Simulation summary

| compound | symmetry | method | result |
|---|---|---|---|
| CsNpCl6 | R-3m | r2SCAN+rVV10 | conduction-band density-of-states effective mass 7.3 m₀; CB effective density of states at 300 K 4.9e+20 cm^-3; energy separation to the next conduction band of the same spin 0.02 eV; hole effective mass 17 m₀; density-of-states mass m<sub>d</sub>* for holes 11 m₀; effective valence band density of states (300 K) 8.8e+20 cm^-3 |
| BaF<sub>6</sub>MgRb<sub>2</sub> | No. 14 | r2SCAN | conduction-band density-of-states effective mass 0.49 m₀; CB effective density of states at 300 K 8.7e+18 cm^-3; energy of the next conduction band above the lowest one 1.31 eV; hole effective mass 44 m₀; density-of-states mass m<sub>d</sub>* for holes 37 m₀; effective valence band density of states (300 K) 5.7e+21 cm^-3 |
| F<sub>3</sub>Sb | No. 148 | r2SCAN+rVV10 | conduction-band density-of-states effective mass 4.9 m₀; CB effective density of states at 300 K 2.7e+20 cm^-3; energy of the next conduction band above the lowest one 0.48 eV; hole effective mass 2.0 m₀; density-of-states mass m<sub>d</sub>* for holes 2.0 m₀; effective valence band density of states (300 K) 7.3e+19 cm^-3 |
| I<sub>3</sub>SrTl | No. 63 | r2SCAN+rVV10 | conduction-band density-of-states effective mass 0.55 m₀; CB effective density of states at 300 K 1e+19 cm^-3; energy of the next conduction band above the lowest one 0.42 eV; hole effective mass 2.6 m₀; density-of-states mass m<sub>d</sub>* for holes 5.3 m₀; effective valence band density of states (300 K) 3.1e+20 cm^-3 |
| NaGeSe2 | P2/m | r2SCAN+rVV10 | conduction-band density-of-states effective mass 0.24 m₀; CB effective density of states at 300 K 2.9e+18 cm^-3; energy of the next conduction band above the lowest one 0.85 eV; hole effective mass 0.75 m₀; density-of-states mass m<sub>d</sub>* for holes 2.7 m₀; effective valence band density of states (300 K) 1.1e+20 cm^-3 |
| C11H13N3O3 | P21 | r2SCAN+rVV10 | conduction-band density-of-states effective mass 11 m₀; CB effective density of states at 300 K 8.7e+20 cm^-3; energy of the next conduction band above the lowest one 0.00 eV; hole effective mass 13 m₀; density-of-states mass m<sub>d</sub>* for holes 10 m₀; effective valence band density of states (300 K) 8e+20 cm^-3 |
| NiO<sub>6</sub>Pt<sub>3</sub> | No. 65 | r2SCAN+U | conduction-band density-of-states effective mass 2.2 m₀; CB effective density of states at 300 K 8.1e+19 cm^-3; energy separation to the next conduction band of the same spin 0.12 eV; hole effective mass 0.80 m₀; density-of-states mass m<sub>d</sub>* for holes 6.6 m₀; effective valence band density of states (300 K) 4.2e+20 cm^-3 |
| BeHg<sub>4</sub>Se<sub>5</sub> | No. 82 | r2SCAN+rVV10 | conduction-band density-of-states effective mass 0.023 m₀; CB effective density of states at 300 K 8.9e+16 cm^-3; energy of the next conduction band above the lowest one 2.92 eV; hole effective mass 0.68 m₀; density-of-states mass m<sub>d</sub>* for holes 1.4 m₀; effective valence band density of states (300 K) 4.2e+19 cm^-3 |
| CeNa<sub>4</sub>O<sub>4</sub> | No. 12 | r2SCAN | conduction-band density-of-states effective mass 20 m₀; CB effective density of states at 300 K 2.3e+21 cm^-3; energy of the next conduction band above the lowest one 0.16 eV; hole effective mass 5.8 m₀; density-of-states mass m<sub>d</sub>* for holes 11 m₀; effective valence band density of states (300 K) 9.2e+20 cm^-3 |
| AgBr<sub>6</sub>NpTl | No. 163 | r2SCAN+rVV10 | conduction-band density-of-states effective mass 13 m₀; CB effective density of states at 300 K 1.1e+21 cm^-3; energy separation to the next conduction band of the same spin 0.00 eV; opposite-spin CB edge relative to the overall CB minimum 0.64 eV; hole effective mass 1.6 m₀; density-of-states mass m<sub>d</sub>* for holes 1.6 m₀ |
| Cd<sub>4</sub>Cl<sub>8</sub>Hg | No. 12 | r2SCAN+rVV10 | conduction-band density-of-states effective mass 0.99 m₀; CB effective density of states at 300 K 2.5e+19 cm^-3; energy of the next conduction band above the lowest one 0.93 eV; hole effective mass 1.8 m₀; density-of-states mass m<sub>d</sub>* for holes 5.8 m₀; effective valence band density of states (300 K) 3.5e+20 cm^-3 |
| Cs<sub>2</sub>P<sub>2</sub>S<sub>6</sub> | No. 71 | r2SCAN+rVV10 | conduction-band density-of-states effective mass 2.8 m₀; CB effective density of states at 300 K 1.2e+20 cm^-3; energy of the next conduction band above the lowest one 0.65 eV; hole effective mass 1.7 m₀; density-of-states mass m<sub>d</sub>* for holes 3.8 m₀; effective valence band density of states (300 K) 1.9e+20 cm^-3 |
| As<sub>2</sub>LiRbSi | No. 12 | r2SCAN+rVV10 | conduction-band density-of-states effective mass 0.29 m₀; CB effective density of states at 300 K 3.9e+18 cm^-3; energy of the next conduction band above the lowest one 0.76 eV; hole effective mass 0.64 m₀; density-of-states mass m<sub>d</sub>* for holes 1.7 m₀; effective valence band density of states (300 K) 5.5e+19 cm^-3 |
| hexagonal BaO<sub>3</sub>Ti | - | r2SCAN | conduction-band density-of-states effective mass 0.79 m₀; CB effective density of states at 300 K 1.8e+19 cm^-3; energy of the next conduction band above the lowest one 0.13 eV; hole effective mass 2.6 m₀; density-of-states mass m<sub>d</sub>* for holes 2.7 m₀; effective valence band density of states (300 K) 1.1e+20 cm^-3 |
| Br<sub>3</sub>KPb | No. 161 | r2SCAN+rVV10 | conduction-band density-of-states effective mass 2.6 m₀; CB effective density of states at 300 K 1.1e+20 cm^-3; energy of the next conduction band above the lowest one 0.00 eV; hole effective mass 0.48 m₀; density-of-states mass m<sub>d</sub>* for holes 0.45 m₀; effective valence band density of states (300 K) 7.7e+18 cm^-3 |
| weberite-type AlF<sub>7</sub>Na<sub>2</sub>Zn | - | r2SCAN | conduction-band density-of-states effective mass 0.56 m₀; CB effective density of states at 300 K 1e+19 cm^-3; energy of the next conduction band above the lowest one 3.40 eV; hole effective mass 3.2 m₀; density-of-states mass m<sub>d</sub>* for holes 3.6 m₀; effective valence band density of states (300 K) 1.7e+20 cm^-3 |